{"formula": "Mn diffusion along the Σ5 (210)[001] symmetric tilt grain boundary in fcc Rh", "xc": "DFT-r2SCAN", "remark": "this method missed its lab check", "Em(Mn_Rh–V_Rh) along [001] [eV]": 1.28, "Em(Mn_Rh–V_Rh) along [1-20] [eV]": 1.53, "diffusion barrier of the Mn interstitial or interstitialcy along [001] [eV]": 1.00, "diffusion barrier of the Mn interstitial or interstitialcy along [1-20] [eV]": 1.34}